compound	symmetry	case	functional	remark	binding energy E$_{b}$ (positive if bound) for (Ti$_\text{Hf}$–V$_\text{Hf}$)$^{-6}$ from Ti$_\text{Hf}^{-2}$ + V$_\text{Hf}^{-4}$ [eV]
HfO2	Pca21	Ti on Hf's site next to a vacancy of Hf	HSE	Ti_Hf–v_Hf(-6) may not be converged; Ti_Hf–v_Hf can rearrange into a lower defect; v_Hf(-4) may not be converged; v_Hf can rearrange into a lower defect	-0.97